Simulation summary

| compound | space group | case | theory | remark | result |
|---|---|---|---|---|---|
| HfZrC2 | R-3m | Y substituting for Zr, under +1% of biaxial strain in the (0001) plane ({111} on the underlying cubic axes), 1 in 8 | AM05 | doubtful: it includes the strain energy of another functional's geometry | substitution energy E_sub 1.73 eV |
| Hf3P2 | Pnma, orthorhombic | - | r²SCAN | - | electronic DOS in a window of about ±0.4 eV centered on the Fermi energy 0.407 states/eV per atom |
| B2Mn | P6/mmm, hexagonal | neutral V(Mn), 24-site supercell | PBEsol | - | average displacement of first-nearest-neighbor atoms away from the defect site -0.037 Å; largest displacement magnitude among host-lattice atoms 0.045 Å |
| InSbSe2Te | - | 2D sheet | PBEsol | - | unit cell dimension a 4.044 Å; average nearest-neighbour interatomic distance 2.829 Å; vertical distance between the top and bottom atoms 6.673 Å; average bond length from In to its 6 closest atoms 2.806 Å |